Calculated properties

* CH3C(N)NCO(ads) → CH3CN(ads) + NCO(ads) on Cu(111): rev-vdW-DF2 (remark: this method missed its lab check) forward activation barrier from the adsorbed reactant 0.58 eV
* pristine W(110), reaction HBpin → B(pin)* + H* (HBpin = pinacolborane), 1.13 nm² cell: r2SCAN+rVV10 d_TS(B–H) of the bond cleaved in the reaction 1.74 angstrom, minimum possible magnitude of the transition state's imaginary frequency 617 cm^-1, ΔZPE‡ relative to the separated reactants -0.15 eV
* gaseous Ti(OiPr)3⁺, cation of: triisopropoxotitanium: ωB97M-V//ωB97X-D3(BJ) ground-state multiplicity 1
* the reaction MoONCl2* → MoOCl2* + N* on Mo/N-terminated β-Mo2N(001): optB88-vdW//rev-vdW-DF2 (remark: this method puts whole depositions too far uphill) reaction energy for separately adsorbed reactants and products 0.25 eV
* glassy InGaZnO4, In atom (bonded to 5 O; 3.16 Å from the defect) at an O vacancy (charge +2; the missing O was bonded to 3 In; nearest metals In at 2.1 Å, In at 2.2 Å, In at 2.2 Å, Zn at 3.0 Å and In at 3.2 Å): HSE06 on r2SCAN geometries (remark: such values missed their lab check, which had only other elements; a learned potential made the glass) ¹¹⁵In NMR quadrupolar coupling parameter C_Q 202 MHz
* hydrogenated amorphous silicon carbonitride (a-SiCN:H, 39 at.% H, Si36N22C28H54 cell), one triplet O2 molecule, at one cell's bottleneck, in a ring of 13 Si, 10 C and 3 N atoms, centred 1.84 Å from the nearest atom of the undisturbed glass, closest contact O to H 2.18 Å, at the transition state: r2SCAN+rVV10 (remark: the glass is a bond-switching model; the search can miss sites where the gas takes an electron or reacts) highest harmonic eigenfrequency of the guest with the glass immobilised 1620 cm^-1, ω_harm of the guest (2nd highest mode, fixed host) 200 cm^-1, rigid-host harmonic frequency ω of guest mode 3 (in descending order of frequency) 190 cm^-1, 4th highest harmonic frequency of the guest (host atoms fixed) 140 cm^-1, 5th highest harmonic frequency of the guest (host atoms fixed) 120 cm^-1
* CaPdSn2 [Cmcm], r2SCAN structure, axes a < c < b: DFT-r2SCAN average Fermi velocity 8.30 ×10⁵ m/s
* amorphous oxide with a metal composition of In:Ga:Zn = 4:2:3, O atom (bonded to 3 In; 2.76 Å from the defect) at interstitial H (charge -1; as H on metal; nearest metals In at 1.8 Å, In at 2.1 Å, Zn at 2.5 Å, Ga at 2.5 Å and Zn at 3.2 Å): DFT-r2SCAN (remark: not checked against measurements; a learned potential made the glass; usually not the lowest form at this charge; without the cell's charged background, about 0.2 eV higher per unit of positive charge; with the core hole its sign may differ) initial-state contribution to the O 1s binding energy shift from the average over O atoms in the defect-free film -0.47 eV, O 1s binding energy shift in the initial-state approximation, relative to the same atom without the defect -0.31 eV
* N on O's site in amorphous In-Zn oxide (In:Zn = 5:1), at an O site originally bonded to Zn at 1.97 Å, Zn at 2.01 Å, In at 2.16 Å, In at 2.18 Å: DFT-r2SCAN (remark: a learned potential made the glass; not checked against measurements, and a related check on crystals missed; a single hole may be bound too weakly; one site in one model; in a larger cell the conduction band may take its electrons) donor ionization energy (1+/0) 0.39 eV, trap level E_t − E_v (1+/0) 0.35 eV
* Σ99 (771)[1-10] symmetric tilt grain boundary in rock-salt TiN: DFT-r2SCAN (remark: not checked against measurements; a lower structure may exist) specific grain boundary energy 1.861 J/m^2, excess volume per unit area 0.35 angstrom
* gas-phase reaction Ir(MeCp)(chd) → Ir(chd) + MeCp, chd: 1,3-cyclohexadiene: PBE0-D3(BJ) (remark: not checked against measurements) bond dissociation enthalpy, ΔH_298 514.8 kJ/mol, reaction entropy at 298 K and 1 bar 219 J/(mol K)
* GaN, interstitial tungsten, net spin 1 μB at charge +1 and 0 μB at charge 0: DD-r2SCAN (remark: the same atoms are lower as another defect; such values missed their lab check) full width at half maximum of the emission band at 0 K for hole capture at charge 0 0.35 eV
* gaseous CuBr⁺, doublet, cation of: copper monobromide: ωB97X-D3(BJ) ZPE 0.014 eV, harmonic wave number ν̃_harm 232 cm^-1
* gaseous GeBr4, name: germanium tetrabromide: binary-encounter-Bethe (BEB) theory on Hartree-Fock orbitals with an ωB97M-V threshold (remark: not checked against measurements) total electron-impact ionization cross section Q_ion(12 eV) 0.468 Å², total electron-impact ionization cross section Q_ion(15 eV) 3.23 Å², total electron-impact ionization cross section Q_ion(20 eV) 8.09 Å², total electron-impact ionization cross section Q_ion(30 eV) 13.8 Å², total electron-impact ionization cross section Q_ion(50 eV) 17.7 Å², total electron-impact ionization cross section Q_ion(70 eV) 18.0 Å²
* gaseous Rh(Me-amd)(cod), name: (1,5-cyclooctadiene)(N,N'-dimethylacetamidinato)rhodium: binary-encounter-Bethe (BEB) theory on Hartree-Fock orbitals with an ωB97M-V threshold (remark: not checked against measurements; Hartree-Fock's electronic state may differ from DFT's) total electron-impact ionization cross section Q_ion(8 eV) 0.283 Å², total electron-impact ionization cross section Q_ion(10 eV) 1.00 Å², total electron-impact ionization cross section Q_ion(12 eV) 2.58 Å², total electron-impact ionization cross section Q_ion(15 eV) 6.16 Å², total electron-impact ionization cross section Q_ion(20 eV) 14.1 Å², total electron-impact ionization cross section Q_ion(30 eV) 26.3 Å²
* Cu solute at the Σ13 (510)/[001] symmetrical tilt grain boundary of bcc Mo, one solute atom per 0.76 nm²: RPBE (remark: only its sign in r2SCAN was checked against measurements) Rice-Wang change in work of separation per solute atom, solute at its most stable site on either fracture surface (negative if embrittling) -0.96 eV